| compound | symmetry | system | functional | remark | result | measured |
|---|---|---|---|---|---|---|
| ScAgS2 | P3m1 | - | HSE06's gap, shifted by Allen-Heine-Cardona theory (r2SCAN) and a learned potential's expansion (of a structure that only it relaxed) | - | renormalised energy gap at room temperature based on r2SCAN phonons 2.42 eV | - |
| Rb2NaRuBr6 | C2/m | - | HSE06 | - | calculated lowest direct bandgap 2.10 eV | - |
| Hf2Sc8N9 | R-3m | - | r2SCAN | - | shear modulus G 156 GPa; tensile modulus 374 GPa | - |
| Al3LiNa6Ge2O12(011) surface | P1 | - | r2SCAN | - | surface formation energy 1.1 J m-2 | - |
| TaSe3 | P21/m | - | r2SCAN+rVV10 | - | D_calc 8.14 g/cm³; energy relative to competing phases 40 meV/atom; cohesive energy 4.83 eV/atom; electronic density of states at the Fermi level N(EF) 0.24 per eV per atom | - |
| Mg3Sc6Hf2Te16 | C2/m | - | HSE06 | - | calculated energy gap 1.0 eV | - |
| CsKLa2Mg8Al8N16 | I4/m | no spin | r2SCAN | - | D_calc 3.93 g/cm³; cohesive energy 4.80 eV/atom | - |
| Al4Ge3O12 | C2/c | - | HSE06 | - | calculated lowest direct bandgap 5.48 eV | - |
| CdTb2S4 | Pnma | - | r2SCAN | - | D_calc 5.21 g/cm³; energy relative to competing phases 27 meV/atom | CdTb2S4 (Th3P4 type, I-43d): density 5.89 g/cm³ (calculated from lattice parameter) |
| Ta2CaO6(011) surface | Pmc21 | - | r2SCAN | - | surface formation energy 1.1 J m-2 | - |
| PbCd4Al12S21 | Fmm2 | - | r2SCAN | - | D_calc 3.14 g/cm³; energy relative to competing phases 24 meV/atom; cohesive energy 4.06 eV/atom | - |
| CaB6(110) surface | Pm-3m | - | r2SCAN | - | surface formation energy 2.3 J m-2 | - |
| Th2CsTe3 | P63/mmc | - | r2SCAN | - | D_calc 7.16 g/cm³; energy relative to competing phases -13 meV/atom; cohesive energy 4.61 eV/atom; electronic density of states at the Fermi level N(EF) 0.47 per eV per atom | - |
| MgBeAl2Si2N6 | P1 | - | r2SCAN | - | ΔEf -1.4 eV/atom | - |
| Sr12Ge3SiO8 | I23 | - | r2SCAN | - | D_calc 4.44 g/cm³; energy relative to competing phases 27 meV/atom; cohesive energy 4.71 eV/atom | - |
| PdRb2Cs2Te2Cl2(041) surface | Cmcm | - | r2SCAN+rVV10 | - | E_vac − E_VBM 3.2 eV | - |
| MnLaSi(201) surface | Pnma | - | r2SCAN | - | surface formation energy 1.1 J m-2 | - |
| Ir | Cm | - | r2SCAN | - | ΔEf 0.3 eV/atom | - |
| La3O4I | P4/mmm | - | r2SCAN | - | net magnetic moment μ 0.0 Bohr magnetons per atom | - |
| Al7Ga8ZnCu15SrTe32(01-1) surface | P1 | - | r2SCAN | may be polar | surface formation energy 0.4 J m-2 | - |
| rock-salt YN | Fm-3m | neutral N vacancy, N-rich | r2SCAN | - | E_f 2.9 eV | - |
| Pd3Au6Sn | Cmmm | (110) surface | r2SCAN+rVV10 | - | surface formation energy 1.6 J m-2 | - |
| Pa | Fm-3m | spin-unpolarized | r2SCAN | - | incompressibility 98 GPa | Pa (Pa-I, body-centered tetragonal, I4/mmm): bulk modulus 118 GPa (298 K, isothermal, Birch-Murnaghan fit, high-pressure X-ray diffraction) |
| ZrLa2Te4Se | Pnma | - | r2SCAN+rVV10 | - | net magnetic moment μ 0.0 Bohr magnetons per atom | - |
| WTaCsO5F2 | Cm | - | r2SCAN+rVV10 | - | calculated energy gap 3.1 eV | - |
| Nb10TiCrTe16 | Pm | - | r2SCAN | - | shear modulus G 33 GPa; tensile modulus 83 GPa | - |
| Be3CdSe4(20-1) surface | P21 | - | r2SCAN | - | surface formation energy 0.4 J m-2 | - |
| Al2Si9C9O4 | P3m1 | - | r2SCAN+rVV10 | - | net magnetic moment μ 0.0 Bohr magnetons per atom | - |
| Ti3BO | Pmn21 | - | PBEsol | - | net magnetic moment μ 0.0 Bohr magnetons per atom | - |
| LiTiO5As | Pnma | - | r2SCAN | - | average volume per atom 12 Å3/atom | - |
| L21 MnRh2Si(211) surface | - | - | r2SCAN | - | surface formation energy 2.0 J m-2 | - |
| PbAl3CdAs5 | P1 | - | r2SCAN+rVV10 | - | average volume per atom 25 Å3/atom | - |